Within PBE, intermetallic Ho2Y3Fe5Al [Cmcm, orthorhombic] is found to have a V/N of 20 Å³/atom. TiPtSSe3 [P3m1] was studied in PBE+D3(BJ), where its volumetric mass density equals 7.046 g/cm^3, its mean distance to the closest neighbouring atom equals 2.495 Å, its lattice parameter along the a axis equals 3.603 Å, its lattice parameter c equals 10.73 Å and its mean Ti-site bond distance (CN = 6) equals 2.520 Å. Within PBEsol, In2GaAlO6 (indium gallium aluminum oxide) [P-6m2, hexagonal] (+2.4% strain applied along the [0001] axis) is found to have a strain energy per atom of 4.100 meV atom⁻¹ and a stress along the uniaxial loading direction (positive for tension) of 5.125 GPa. B3NAs2 [P3m1, trigonal] (lattice parameters set to B3NP2 values) was studied in LDA, where its D(E) averaged from about 0.4 eV below to about 0.4 eV above E_F equals 0.050 states/eV per atom. Within MACE-MPA-0 (machine-learned potential), LaLuO3 (lanthanum lutetium oxide) [C2/m, monoclinic] is found to have a bulk modulus B_0 of 119 GPa. Hf2NTe [Pmm2, orthorhombic] was studied in PBE, where its V/N equals 18 Å³/atom. In2GeSiO7 [Cm, monoclinic] (-2% strain applied along the [100] axis) was studied in PBEsol, where its longest In–X distance (X = first-shell neighbor) equals 2.266 Å and its average transverse strain equals 0.670 %. Within GFN1-xTB (tight binding), ordered Ge0.125Si0.875C [R3m, rhombohedral] (biaxially strained by +1.6% in the (0001) plane, cell otherwise fixed) is found to have an orientationally averaged effective hole mass (harmonic average) of 0.984 m0.